First-principles data

crystal & symmetry & system & theory & remark & (0/1-) CTL above the VBM [eV] & (0/1-) CTL below the CBM [eV] & (1-/2-) CTL above the VBM [eV] & (1-/2-) CTL below the CBM [eV] \\
\hline
RhGeTe3 & R-3 & Rh vacancy & r2SCAN+rVV10 with HSE06 band edges & further charges may be stable & 0.07 & 0.52 & 0.51 & 0.09 \\